[PET-OMAD-S (machine-learned potential)] ZrMoN2 (space group P-6m2, no. 187): lowest optical phonon at the zone centre (negative if imaginary) = 150.1 cm⁻¹
[EAM (force field)] Fe2CoPtNi8 (space group Amm2): lowest optical phonon at the zone centre (negative if imaginary) = 67.67 cm⁻¹
[DFT (r2SCAN)] WSe2, sheet: lowest optical phonon at the zone centre (negative if imaginary) = 172.9 cm⁻¹
[DFT (PBE)] tetragonal RuTa: lowest optical phonon at the zone centre (negative if imaginary) = 139.4 cm⁻¹
[PET-MAD-S 1.6 (machine-learned potential)] ordered PbS0.5Se0.5 (space group P2/m, no. 10), +2% biaxial strain parallel to (010), zero out-of-plane strain: lowest optical phonon at the zone centre (negative if imaginary) = -53.28 cm⁻¹
[DFT (PBEsol)] anatase titania (space group I41/amd, no. 141), -1% (001) biaxial strain: lowest optical phonon at the zone centre (negative if imaginary) = 155.5 cm⁻¹, mean electronic relative permittivity = 6.672, long-wavelength refractive index (mean over directions) = 2.583, birefringence (extraordinary less ordinary index) = -0.121; vs expt.: unstrained TiO2 (anatase, I41/amd): electronic permittivity = 6.25 (single crystal, from square of refractive index), refractive index = 2.49 (at 589 nm, bulk), size of the birefringence = 0.073 (at 589 nm)
[MACE-MPA-0 (machine-learned potential)] rhodium sesquisulfide (Rh2S3) (space group R-3c, no. 167), at 6 GPa: lowest optical phonon at the zone centre (negative if imaginary) = 97.99 cm⁻¹
[MACE-MPA-0 (machine-learned potential)] Pb2W (space group P6222, no. 180): lowest optical phonon at the zone centre (negative if imaginary) = 37.79 cm⁻¹
[DFT (PBE)] ordered PbS0.25Se0.75 (space group P4/mmm, no. 123): lowest optical phonon at the zone centre (negative if imaginary) = -40.65 cm⁻¹
[DFT (PBE)] L12 Zn3Mn (space group Pm-3m, no. 221) (remark: not the ground state): lowest optical phonon at the zone centre (negative if imaginary) = 139.5 cm⁻¹
[vdW-DF2] wurtzite GaN (space group P63mc), +1.5% biaxial strain in the (0001) plane: lowest optical phonon at the zone centre (negative if imaginary) = 128.1 cm⁻¹
[rigid-ion Morse (force field)] cubic strontium titanium oxide, +1.6% (110) biaxial strain: lowest optical phonon at the zone centre (negative if imaginary) = 151.6 cm⁻¹
[EAM (force field)] PdPt2Fe (space group P4/mmm, no. 123), constrained to the FePt2Ni lattice: lowest optical phonon at the zone centre (negative if imaginary) = 120.2 cm⁻¹
[PET-MAD-S 1.6 (machine-learned potential)] ordered Sn0.5Ge0.5O2, 2D sheet, -1.6% uniaxial strain along the shortest lattice vector: lowest optical phonon at the zone centre (negative if imaginary) = 125.6 cm⁻¹
[PET-OMat-S (machine-learned potential)] PbInPt5 (space group P4/mmm, no. 123): lowest optical phonon at the zone centre (negative if imaginary) = 60.33 cm⁻¹
[PET-OMat-S (machine-learned potential)] AgCoMg2 (space group P4/mmm, no. 123): lowest optical phonon at the zone centre (negative if imaginary) = 114.0 cm⁻¹
[PET-OMat-S (machine-learned potential)] HfTi2VO8 (space group P-4m2): lowest optical phonon at the zone centre (negative if imaginary) = -70.50 cm⁻¹
[non-SCC DFTB (tight binding)] β-trisilicon tetranitride (space group P63/m, no. 176), at 16 GPa: lowest optical phonon at the zone centre (negative if imaginary) = 106.9 cm⁻¹
[DFT (r2SCAN)] Hg4TeSe3 (space group P-43m): lowest optical phonon at the zone centre (negative if imaginary) = 15.89 cm⁻¹
[Stillinger-Weber (force field)] R8 elemental silicon, [0001] axis strained uniaxially by -1%: lowest optical phonon at the zone centre (negative if imaginary) = 127.3 cm⁻¹
[DFT (PBE)] ordered Ge0.25Si0.75 (space group P3m1, no. 156), [0001] axis strained uniaxially by +0.8%: lowest optical phonon at the zone centre (negative if imaginary) = 89.22 cm⁻¹
[SevenNet-l3i5 (machine-learned potential)] Zn2Cd3MgO6 (space group Cm, no. 8): lowest optical phonon at the zone centre (negative if imaginary) = 44.05 cm⁻¹
[DFT (PBEsol)] BaAg2O2 (space group I41/amd): lowest optical phonon at the zone centre (negative if imaginary) = 31.58 cm⁻¹
[PET-OMat-S (machine-learned potential)] Al4NiPt2Co (space group Amm2, no. 38): lowest optical phonon at the zone centre (negative if imaginary) = 46.84 cm⁻¹